DFT results

monoclinic SnSi3O8 (#10), +0.75% uniaxial strain along [001] | r2SCAN | average electron effective mass 0.45 mₑ
trigonal WMoS3Te (#156), +0.75% shear strain between [1-100] and [0001] | PBE+D3(BJ) (remark: doubtful) | average electron effective mass 0.58 mₑ
tetragonal Sr3ZrTi2O9 (#123) | PBEsol | average electron effective mass 0.61 mₑ
monoclinic Sn4Se3S5 (#8), +1.5% biaxial strain in the (001) plane | PBE+D3(BJ) | average electron effective mass 0.36 mₑ
rhombohedral Zn2HfSnO6 (#146) | optB86b-vdW+U | average electron effective mass 0.29 mₑ
YInN2 (C2/m) | PBE | average electron effective mass 0.08 mₑ
rhombohedral ZrSn3S8 (#166), +0.8% uniaxial strain along [0001] | r2SCAN+D3(BJ)-ATM | average electron effective mass 0.45 mₑ
monoclinic Pb4S2SeTe (#6) | PBE (remark: doubtful) | average electron effective mass 0.25 mₑ
rhombohedral Sb2FeGaO6 (#146), -3% biaxial strain in the (0001) plane, other dimensions held | PBEsol | average electron effective mass 4.57 mₑ
Cd2SnGeO6 (R3) | PBE | average electron effective mass 0.16 mₑ
orthorhombic Pb2BiNbO6 (#25), at 4 GPa | rev-vdW-DF2 | average electron effective mass 0.48 mₑ
trigonal elemental selenium, -1.5% uniaxial strain along [11-20] | r2SCAN+D3(BJ) | average electron effective mass 0.21 mₑ
cubic Ag2SnBr6 (#225) | PBEsol | average electron effective mass 0.46 mₑ
rhombohedral Zn5Se2Te3 (#160), +2% biaxial strain in the (10-10) plane, other dimensions held | PBE | average electron effective mass 0.06 mₑ
orthorhombic AlGa2PAs2 (#44) | SCAN (remark: doubtful) | average electron effective mass 0.35 mₑ
trigonal LiBS2 (lithium metathioborate) (#156), -2% uniaxial strain along [0001] | LDA (remark: doubtful: the k-points may have missed a band edge, or a crossing of bands) | average electron effective mass 0.40 mₑ
Bi3ScO6 (P3m1) | PBE | average electron effective mass 0.72 mₑ
orthorhombic ZnCdCu2F8 (#66) | PBE (remark: doubtful) | average electron effective mass 3.39 mₑ
monoclinic LiAg3Cl4 (#12) | PBE | average electron effective mass 0.31 mₑ
orthorhombic YAlZrO5 (#38), at 6 GPa | LDA | average electron effective mass 0.66 mₑ
LiGaBr4 (Cmmm) | r2SCAN | average electron effective mass 0.31 mₑ
HfTi2SiO8 (Pmmm), at 2.5 GPa | PBE | average electron effective mass 0.88 mₑ
orthorhombic GeSi2O6 (#21), +1.5% uniaxial strain along [010] | PBEsol | average electron effective mass 0.54 mₑ
tetragonal Ba2ZrTiO6 (#123) | rev-vdW-DF2 (remark: doubtful) | average electron effective mass 0.69 mₑ
orthorhombic Ba2OI2 (#72) | PBE | average electron effective mass 0.51 mₑ
orthorhombic K2NaGaAs2 (#72) | SCAN | average electron effective mass 0.15 mₑ
monoclinic Ge5SSeTe3 (#8), +3% uniaxial strain along [010] | r2SCAN | average electron effective mass 0.21 mₑ
trigonal BAl7N8 (#156) | LAK | average electron effective mass 0.40 mₑ
Cd5S2Se2Te (I-4m2) | r2SCAN | average electron effective mass 0.11 mₑ
hexagonal SiO2 (silicon(IV) oxide) (#180) | PBEsol | average electron effective mass 0.52 mₑ; vs experimental value: SiO2 (amorphous): electron mass 0.5 m_e (film, tunnelling effective mass, thermally grown thin oxide, Fowler-Nordheim tunnelling)
ZnH2O2, 2D sheet | PBEsol+U | average electron effective mass 0.58 mₑ
tetragonal BaSrHf2O6 (#123), +2% uniaxial strain along [010], other dimensions held | PBE+D3(BJ)-ATM | average electron effective mass 0.49 mₑ